First-principles data

At the HSE06 level, Ca/Hf co-substituted wurtzite AlN with cation-site fractions of 8.33% Ca and 8.33% Hf (0 GPa, Al40Ca4Hf4N48 quasirandom supercell, single configuration) (remark: this method missed its lab check) shows a calculated band gap (counting any defect levels) of 3.73 eV.
According to PBEsol, O-deficient, Al-doped monoclinic Hf0.5Zr0.5O2 (P21/c), 6.25% of cation sites holding Al and 1.56% of O sites empty for charge neutrality (0% biaxial strain relative to the polar phase's (001) plane, lowest-energy orientation for this phase, one Hf15Zr15Al2O63 SQS cell) (remark: not checked against measurements) has a calculated band gap (counting any defect levels) of 3.73 eV.